DFT results

compound	method	result
As for Si in plane 1 (site 3, with 4 Ti and 3 Si as neighbours) at a contact of amorphous Ti0.62Si0.38 on Si, sample 2	PET-MAD (a learned potential, unrelaxed)	segregation energy with respect to a bulk site -0.0947 eV
Ga for Si in plane 3 (site 1, with 2 Ge and 2 Si as neighbours) at a contact of amorphous Ti0.50(Si,Ge)0.50 on Si0.5Ge0.5, sample 3	r²SCAN (VASP, relaxed, k points: 4)	segregation energy with respect to a bulk site -0.381 eV; shift in the Schottky barrier for electrons 0.235 eV; ΔV (doped − undoped) -2.86 Å3
gallium impurity occupying silicon site 1 in plane 4, surrounded by 4 Si, at an amorphous Ti0.50Si0.50 contact on silicon (sample 14)	r²SCAN (VASP, unrelaxed)	segregation energy with respect to a bulk site -0.632 eV; shift in the Schottky barrier for electrons 0.574 eV